L10 PtNi (P4/mmm), at 4 GPa | SevenNet-0 (machine-learned potential) | minimum optical phonon frequency ω_min at the Γ point (imaginary modes negative): 144.6 1/cm
NaCr2S4 (P2/m) | MACE-MPA-0 (machine-learned potential) | E_f: -0.8 eV atom⁻¹
CuI4In (R-3m, no. 166), -3% isotropic strain within the (0001) plane | PBE+D3(BJ) | average volume per atom: 30 Å^3/atom
Eu3Co6Ga2 (Im-3m) | PBE+U | maximum site-projected spin moment: 6.800 μB